{"formula": "AlAsO4", "sg": "Cmmm", "xc": "r²SCAN+SOC", "r²SCAN bandgap including SOC [eV]": 2.33}
{"formula": "SrSi7N10", "sg": "Pc", "xc": "r2SCAN", "elastic stiffness constant C46 [GPa]": -10.0}